DFT results

Formula, Symmetry, System, Theory, Result
(0 1 0) Cd4MgSe2Te3 surface, Cm, 6.7-Å-thick slab, r2SCAN+rVV10, VBM depth below vacuum 5.7 eV
Cu2IrMg4, -, "(0001)-oriented film, ≈14-Å-thick layer, indices in the ordered crystal's lattice basis", optB88-vdW, vacuum work function 3.4 eV
InSn, Pmmn, -, PBEsol, density of states N(E) averaged over approximately E_F ± 0.2 eV 0.460 states/eV per atom; ⟨v_F⟩ 10.96 10⁵ m/s
(1 0 0) Cl4HNa5 surface, I4/mmm, 3.9-Å-thick slab, SevenNet-l3i5 (machine-learned potential), specific surface energy 0.3 J/m²